Simulation summary

CaLaMn<sub>4</sub>As<sub>4</sub> in P4/mmm by GGA-PBEsol -> incompressibility 97 GPa
InGeP in P3m1 by r²SCAN -> heat of formation 0.0 eV atom⁻¹
Ge<sub>3</sub>Cl<sub>2</sub>Br<sub>4</sub> in P-3m1 by GLLB-SC -> calculated band gap 3.8 eV
ScInGaCoO<sub>6</sub> in R3 by DFT-LDA (remark: doubtful) -> conduction-band effective mass 2.54 m0
AgAu3In in C2/c by r²SCAN -> heat of formation -0.1 eV atom⁻¹
Nb<sub>2</sub>GeSe<sub>2</sub> in R-3m by r²SCAN+D3(BJ) -> lattice constant a 3.624 Å, unit-cell parameter c 27.10 Å, mass density 6.729 g cm⁻³, nearest-neighbor distance averaged over all atoms 2.588 Å, shortest Se–X distance (X in the first shell) 2.639 Å, distance from Se to its farthest first-shell neighbor 2.639 Å
WCoGe in Pnma by MACE-MPA-0 (machine-learned potential) -> heat of formation 0.0 eV atom⁻¹
VAu<sub>4</sub> in C2/m by GGA-PBEsol -> average volume per atom 16 Å3/atom
TaRhCoCu in F-43m by r²SCAN -> elastic modulus C<sub>44</sub> 123.8 GPa, ν<sub>H</sub> 0.384
Na<sub>2</sub>BaSiSe<sub>4</sub> in I-42m by HSE -> heat of formation -1.3 eV atom⁻¹
μ-Nb<sub>7</sub>Co<sub>6</sub> by HSE -> average DOS within approximately ±0.4 eV of the Fermi level 0.671 states/eV per atom
Cu8Ge in I4/mmm, +1% biaxial strain in the (001) plane, other dimensions held by PET-MAD-S 1.6 (machine-learned potential) -> elastic strain energy 1.932 meV per atom, avg. in-plane stress (+ = tension) 2.557 GPa
LiRhSe<sub>2</sub> in P-3m1, pressure: 8 GPa by HSE -> calculated smallest direct gap 1.478 eV
zinc telluride, shear strain of +2.4% between the [110] and [001] directions by GGA-PBEsol -> harmonic average of the effective mass of holes over crystal directions 0.195 m0, elastic strain energy 1.613 meV per atom, τ 0.775 GPa [measured: unstrained ZnTe (F-43m): hole mass = 0.6 m_e (300 K)]
PbGe<sub>3</sub>O<sub>8</sub> in C2/m, under uniaxial strain of +1.6% in the [010] direction, other dimensions fixed by HSE06@PBE -> calculated smallest direct gap 1.795 eV
orthorhombic barium titanium oxide, shear strain of +1.5% between the [010] and [100] directions by PET-OMat-S (machine-learned potential) -> elastic strain energy 0.999 meV per atom, τ 1.574 GPa
NbWCN in P3m1 by GGA-PBEsol -> average volume per atom 11 Å3/atom
galena (PbS) in Fm-3m, +1% biaxial strain in the (110) plane by GGA-PBEsol -> elastic strain energy 1.746 meV per atom, avg. in-plane stress (+ = tension) 1.091 GPa
ZrWS<sub>3</sub>Se in Pm, uniaxial strain ε = +3% along [001] by rev-vdW-DF2 -> calculated band gap 0.0 eV
La<sub>2</sub>PtAs<sub>2</sub> in P6<sub>3</sub>/mmc, (0001) in-plane biaxial strain of -1.5% by r²SCAN -> lattice strain perpendicular to the (0001) planes 1.381 %
InBPAs in Pmn2<sub>1</sub> by r²SCAN -> mass density 5.072 g cm⁻³, nearest-neighbor distance averaged over all atoms 2.131 Å, lattice constant a 3.719 Å, lattice parameter b 7.625 Å, unit-cell parameter c 5.346 Å, B-site bond length averaged over the 4 nearest neighbours 2.122 Å
magnesium germanium nitride in R-3m, under uniaxial strain of +1% in the [1-100] direction, other dimensions fixed by GGA-PBEsol -> elastic strain energy 1.128 meV per atom, longitudinal stress in uniaxial tension (+) or compression (−) 4.511 GPa
TaSn3SSe7 in P3m1, -1% biaxial strain in the (0001) plane by BEEF-vdW -> average volume per atom 27 Å3/atom
SnGe<sub>2</sub>SiO<sub>8</sub> in Cmmm by DFT-LDA -> conduction-band effective mass 0.26 m0
cesium hexafluorostannate(IV) in Fm-3m by GGA-PBEsol (remark: without LO-TO splitting) -> highest Γ-point phonon frequency 541 cm-1
WAu<sub>4</sub> in I4/m by GGA-PBEsol -> average DOS within approximately ±0.2 eV of the Fermi level 0.950 states/eV per atom, Voigt–Reuss–Hill shear modulus 38.60 GPa, modulus of elasticity (Hill average) 109.0 GPa, elastic modulus C<sub>11</sub> 249.3 GPa, elastic modulus C<sub>12</sub> 189.2 GPa, elastic modulus C<sub>13</sub> 187.4 GPa
UNi<sub>5</sub>Si<sub>3</sub> in P4/mmm by GGA-PBEsol -> heat of formation -0.5 eV atom⁻¹
Mg<sub>2</sub>RuH<sub>6</sub> in Fm-3m, pressure: 12 GPa by GGA-PBEsol (remark: doubtful) -> harmonic average of the effective mass of holes over crystal directions 0.854 m0
YTiF<sub>6</sub> in Fm-3m, (110) in-plane biaxial strain of +0.5% by r²SCAN -> mass density 2.915 g cm⁻³
Ag<sub>3</sub>HfH<sub>7</sub> in Fmm2 by SevenNet-l3i5 (machine-learned potential) (remark: doubtful: it relaxed to a cell whose proportions differ from the given one's by over 8%) -> average volume per atom 10 Å3/atom
Mg3CrO6 in R3 by MACE-MPA-0 (machine-learned potential) -> incompressibility 122 GPa
Sn<sub>2</sub>Ta<sub>2</sub>SSe<sub>7</sub> in P3m1 by rev-vdW-DF2 -> average volume per atom 24 Å3/atom